Q: What does SCAN give for a sheet of MoS2 (+1.5% uniaxial strain in its plane, at right angles to a shortest lattice vector, other dimensions held)?
A: The CBM depth below vacuum is 4.55 eV.